compound; symmetry; functional; remark; result
SrSnN2O8; C2/m; WC; doubtful; directionally averaged hole effective mass (harmonic mean) 2.198 m0
FrKBr2; R-3m; GGA-PBEsol; -; "directionally averaged hole effective mass (harmonic mean) 1.240 m0; VRH shear modulus G 6.37 GPa; isotropic Young's modulus in the Voigt–Reuss–Hill (VRH) scheme 16.48 GPa; elastic stiffness c11 20.49 GPa; elastic stiffness c12 7.53 GPa"
InAl3PSb3; R3m; rev-vdW-DF2; -; directionally averaged hole effective mass (harmonic mean) 0.155 m0
Mg2Cd3S4Te; R3m; HLE17; -; directionally averaged hole effective mass (harmonic mean) 0.595 m0
Ag2InGaF6; C2/m; MGGAC; -; directionally averaged hole effective mass (harmonic mean) 1.074 m0
BaPbF4; P4/mmm; r²SCAN; -; directionally averaged hole effective mass (harmonic mean) 2.660 m0
BaSrTiSe4; P21/m; optB88-vdW; -; directionally averaged hole effective mass (harmonic mean) 0.762 m0
Mg5Zn2O7; I4/mmm; r²SCAN; -; directionally averaged hole effective mass (harmonic mean) 0.852 m0
Li2Sc2STe3; C2; HSE; doubtful; directionally averaged hole effective mass (harmonic mean) 2.048 m0
RbAuSe2; P4/mbm; r2SCAN+rVV10; -; directionally averaged hole effective mass (harmonic mean) 4.064 m0
Rb2KTlI4; P2/m; LAK; doubtful; directionally averaged hole effective mass (harmonic mean) 1.753 m0
NaSr2NSe; P4/mmm; LMBJ; doubtful; directionally averaged hole effective mass (harmonic mean) 0.575 m0
SrCaMgAsSb; Cmc21; GLLB-SC; -; directionally averaged hole effective mass (harmonic mean) 0.635 m0
GaSiO3; P-31m; r²SCAN; -; directionally averaged hole effective mass (harmonic mean) 0.606 m0
RbCdSbBr2Cl4; C2; r²SCAN; doubtful; directionally averaged hole effective mass (harmonic mean) 4.319 m0
Mg2Hg2TeSe3; Fmm2; r²SCAN; -; "directionally averaged hole effective mass (harmonic mean) 0.263 m0; maximum zone-centre vibrational frequency of the computational cell 277.1 cm⁻¹; excess enthalpy over a mechanical mixture of P-4m2 MgHgTe2 and P-4m2 MgHgSe2 7.515 meV atom⁻¹"